At the PBEsol+DMFT level, Ti$_4$Ir$_2$Co$_4$NiPtAl$_4$ [I$\bar{4}$2m] (under uniaxial strain of -2% in the [001] direction) shows a largest long-lived d-shell local moment in the paramagnetic state of 0.813 μ_B, a maximum equal-time d-shell moment of 1.562 μ_B and a quasiparticle mass renormalisation of 2.106.
According to PBEsol+DMFT, vanadium selenide (VSe) [P6$_3$/mmc] (biaxial ε$_∥$ = +1.2%, (10$\bar{1}$0) plane) (remark: not the ground state) has a largest long-lived d-shell local moment in the paramagnetic state of 2.961 μ_B and a maximum equal-time d-shell moment of 3.106 μ_B.